{"formula": "fluorinated bixbyite In2O3(111), with 3.4 bridging F per nm²", "case": "surface O atom (bonded to H and 3 In; 0.7 Å below the adsorbate-free surface's top heavy atom) beside reacted HCl (split into Cl (on In) and H (on O)), coverage 0.56 per nm²", "xc": "HSE06 ΔSCF on r2SCAN+rVV10 geometries", "remark": "its lab check passed, but had no case like this; other products may be lower", "O 1s BE (vs. E_vac of the adsorbate-free surface, one-point calibration to experiment) [eV]": 538.17, "ΔE_B(O 1s) relative to the substrate line [eV]": 2.80}
{"formula": "fluorinated w-ZnO(10-10), 11.9 F nm⁻²", "case": "surface O atom (bonded to 2 Zn, and to B of the adsorbate; 1.8 Å below the adsorbate-free surface's top heavy atom) beside reacted B2H6 (rearranged), adsorbate coverage of 0.75 per nm²", "xc": "PBEsol ΔSCF on r2SCAN+rVV10 geometries", "remark": "its lab check passed, but had no case like this; the surface is metastable, as it has a lower form; other products may be lower", "O 1s BE (vs. E_vac of the adsorbate-free surface, one-point calibration to experiment) [eV]": 537.65, "ΔE_B(O 1s) relative to the substrate line [eV]": 0.46}
{"formula": "Ru(0001)-(2×2) with 0.25 ML of O in hcp sites", "case": "O atom (bonded to C and Si, and to Ru of the surface; one of 2 alike) of intact adsorbed Si(nPr)(OMe)3, adsorbate coverage of 0.57 per nm²", "xc": "r2SCAN ΔSCF on r2SCAN+rVV10 geometries", "remark": "its lab check passed, but had no case like this", "O 1s BE (vs. E_F, one-point calibration to experiment) [eV]": 532.55}
{"formula": "clean (001)-oriented C54 TiSi2 surface", "case": "O atom (bonded to C and Si, and to Ti of the surface; one of 2 alike) of intact adsorbed Si(OEt)4, adsorbate coverage of 0.64 per nm²", "xc": "RPBE ΔSCF on r2SCAN+rVV10 geometries", "remark": "its lab check passed, but had no case like this; the thin slab distorts; the surface is metastable, as it has a lower form", "O 1s BE (vs. E_F, one-point calibration to experiment) [eV]": 531.68}
{"formula": "W(110)/a-HfO2/W(110) (+6.2 O/nm²)", "case": "added O atom (bonded to 3 W at 2.03 to 2.08 Å; 1.3 Å outside the electrode's outer plane) at interstitial O (1.3 Å outside the electrode's outer plane) in a stack", "xc": "PBEsol ΔSCF on r2SCAN geometries", "remark": "atoms' shifts narrowly missed their lab check; one small model of the interface; the stack has a lower, rebuilt form; includes a wider rearrangement of the stack; the oxide's binding energies are probably too high", "O 1s core-electron binding energy (CEBE) from the Fermi level, with one-line calibration to experiment [eV]": 530.88}
{"formula": "surface-hydroxylated m-ZrO2(-111) (4.5 OH_br/nm²)", "case": "surface O atom (bonded to 3 Zr, and to C of the adsorbate; 1.2 Å below the adsorbate-free surface's top heavy atom) beside intact adsorbed CO2, adsorbate coverage of 0.75 per nm²", "xc": "PBEsol ΔSCF on r2SCAN+rVV10 geometries", "remark": "its lab check passed, but had no case like this; a bond of the surface opens", "O 1s BE (vs. E_vac of the adsorbate-free surface, one-point calibration to experiment) [eV]": 536.82, "ΔE_B(O 1s) relative to the substrate line [eV]": 1.99}
{"formula": "clean hexagonal La2O3(0001)", "case": "surface O atom (bonded to 2 La, and to C of the adsorbate; 1.2 Å above the adsorbate-free surface's top heavy atom) beside reacted hexafluorobutadiene (split into 3 × F (on La) and C4F3 (on La and O)), adsorbate coverage of 0.83 per nm²", "xc": "PBEsol ΔSCF on r2SCAN+rVV10 geometries", "remark": "its lab check passed, but had no case like this; other products may be lower; a little less sure, as it converged slowly", "O 1s BE (vs. E_vac of the adsorbate-free surface, one-point calibration to experiment) [eV]": 536.71}
{"formula": "clean (111)-oriented Cu2O surface", "case": "surface O atom (bonded to H, and to Si of the adsorbate; 2.0 Å above the adsorbate-free surface's top heavy atom) beside reacted SiH2(NHtBu)2 (split into C8H21N2Si (on Cu and O) and OH (with O from the slab, with no bond to the surface)), adsorbate coverage of 0.81 per nm²", "xc": "HSE06 ΔSCF on r2SCAN+rVV10 geometries", "remark": "its lab check passed, but had no case like this; another termination may be more stable; the surface is metastable, as it has a lower form; includes a rearrangement of the slab; other products may be lower", "O 1s BE (vs. E_vac of the adsorbate-free surface, one-point calibration to experiment) [eV]": 537.01, "ΔE_B(O 1s) relative to the substrate line [eV]": 1.34}
{"formula": "clean Cu(111) surface", "case": "O atom (bonded to C and Ti) of intact adsorbed Ti(OiPr)4, adsorbate coverage of 0.67 per nm²", "xc": "r2SCAN ΔSCF on r2SCAN+rVV10 geometries", "remark": "its lab check passed, but had no case like this; the hole is probably overscreened in this small cell; a charge-transfer final state, so the main line may lie higher", "O 1s BE (vs. E_F, one-point calibration to experiment) [eV]": 532.37}
{"formula": "clean W(110) surface", "case": "O atom (in C4O4W; bonded to C, and to 3 W of the surface) of the adsorbed product of the step W(CO)5* → W(CO)4* + CO* (earlier: W(CO)6 dissociates at its bond to CO), adsorbate coverage of 0.88 per nm²", "xc": "r2SCAN ΔSCF on r2SCAN+rVV10 geometries", "remark": "its lab check passed, but had no case like this; the product may have lower forms", "O 1s BE (vs. E_F, one-point calibration to experiment) [eV]": 531.75}
{"formula": "(101)-oriented α-cristobalite SiO2 with a single-silanol surface concentration of 4.9 × 10¹⁴ cm⁻²", "case": "surface O atom (bonded to H and Si, and to Fe of the adsorbate; 0.1 Å above the adsorbate-free surface's top heavy atom) beside the adsorbed product of the step O-Fe(C5H5)* + H2S → O-Fe(SH)* + CpH (earlier: FeCp2 binds at O-H and loses Cp as CpH), adsorbate coverage of 0.61 per nm²", "xc": "PBEsol ΔSCF on r2SCAN+rVV10 geometries", "remark": "its lab check passed, but had no case like this; the product may have lower forms", "O 1s BE (vs. E_vac of the adsorbate-free surface, one-point calibration to experiment) [eV]": 540.00, "ΔE_B(O 1s) relative to the substrate line [eV]": 2.05}
{"formula": "hydroxylated MgO(111) (13.1 bridging OH/nm²)", "case": "surface O atom (bonded to H and 2 Mg, and to Mo of the adsorbate; donating 2 H bonds to O; 0.5 Å above the adsorbate-free surface's top heavy atom) beside intact adsorbed MoO2Cl2, adsorbate coverage of 1.09 per nm²", "xc": "r2SCAN ΔSCF on r2SCAN+rVV10 geometries", "remark": "its lab check passed, but had no case like this; a bond of the surface opens", "O 1s BE (vs. E_vac of the adsorbate-free surface, one-point calibration to experiment) [eV]": 534.64, "ΔE_B(O 1s) relative to the substrate line [eV]": 2.41, "O 1s initial-state shift vs. the substrate line [eV]": 2.63, "relaxation contribution to the O 1s chemical shift with respect to the substrate peak [eV]": -0.22}
{"formula": "a-InGaZnO4 (6.9 OH/nm²)", "case": "O atom (in C6H19N3OTa; bonded to H and Ta) of the adsorbed product of the step O-Ta(NMe2)4* + H2O → O-Ta(NMe2)3(OH)* + HNMe2 (earlier: Ta(NMe2)5 binds at O-H and loses NMe2 as HNMe2), adsorbate coverage of 0.86 per nm²", "xc": "r2SCAN ΔSCF on r2SCAN+rVV10 geometries", "remark": "its lab check passed, but had no case like this; one small patch, and a learned potential made the glass; the surface is metastable, as it has a lower form; the product may have lower forms", "O 1s BE (vs. E_vac of the adsorbate-free surface, one-point calibration to experiment) [eV]": 536.26, "ΔE_B(O 1s) relative to the substrate line [eV]": 1.71, "O 1s initial-state shift vs. the substrate line [eV]": 0.38, "relaxation contribution to the O 1s chemical shift with respect to the substrate peak [eV]": 1.33}
{"formula": "clean monoclinic HfO2(-111) slab", "case": "surface O atom (bonded to 2 Hf, and to Si of the adsorbate; 0.1 Å above the adsorbate-free surface's top heavy atom) beside reacted SiI4 (split into I3Si (on Hf and O) and I (on Hf)), adsorbate coverage of 0.76 per nm²", "xc": "r2SCAN ΔSCF on r2SCAN+rVV10 geometries", "remark": "its lab check passed, but had no case like this; other products may be lower", "O 1s BE (vs. E_vac of the adsorbate-free surface, one-point calibration to experiment) [eV]": 536.79, "ΔE_B(O 1s) relative to the substrate line [eV]": 1.31, "O 1s initial-state shift vs. the substrate line [eV]": 0.86, "relaxation contribution to the O 1s chemical shift with respect to the substrate peak [eV]": 0.45}
{"formula": "Si(100)-(2×1), with one OH and one H on each dimer, and every OH on the same side of the row", "case": "O atom (in a molecule with no bond to the surface; bonded to C; accepting 2 H bonds from O) of intact adsorbed benzaldehyde, coverage 0.85 per nm²", "xc": "HSE06 ΔSCF on r2SCAN+rVV10 geometries", "remark": "its lab check passed, but had no case like this; the surface is metastable, as it has a lower form; at best metastable, as a reacted form is lower; less sure, as electrons probably drifted into a level that the hole pulls down", "O 1s BE (vs. E_vac of the adsorbate-free surface, one-point calibration to experiment) [eV]": 537.20}
{"formula": "TiN(001)/m-HfO2(010)/TiN(001) stack with 3.7 extra O atoms per nm²", "case": "O atom (bonded to 1 Ti at 1.87 Å and 2 Hf at 2.07 to 2.27 Å; 2.0 Å from the defect's centre; 2.1 Å into the monoclinic HfO2(010) from the electrode's outer plane) at a Ti vacancy (in the electrode's outer plane) in a stack", "xc": "r2SCAN ΔSCF", "remark": "atoms' shifts narrowly missed their lab check; one small model of the interface; includes a wider rearrangement of the stack; atoms move off their sites; the oxide's binding energies are probably too high", "O 1s core-electron binding energy (CEBE) from the Fermi level, with one-line calibration to experiment [eV]": 530.89}